Simulation summary

crystal  space group  method  net magnetic moment μ [Bohr magnetons per atom]
TiTa2Nb2S8  P-6m2  r²SCAN  0.02
La3SbSe4Sr  P21/m  r²SCAN  0.00